Simulation summary

DFT-r2SCAN predicts that PZT 40/60 in Pmm2 (remark: has imaginary modes) has a most imaginary phonon frequency of -42 cm-1, a highest phonon frequency of 866 cm-1 and a highest longitudinal phonon frequency at gamma of 818 cm-1.